- Ag$_{2}$RuSc$_{3}$ (space group P4/mmm, tetragonal): WC density of states within about 0.2 eV of the Fermi level 0.696 states/eV per atom
- CdFePt$_{2}$ (space group P4/mmm, tetragonal): r2SCAN+rVV10 density of states within about 0.2 eV of the Fermi level 0.473 states/eV per atom, mean Fermi velocity 5.147 10⁵ m/s, spin polarisation near the Fermi level -57.83 %, largest spin moment on one atom 3.444 μB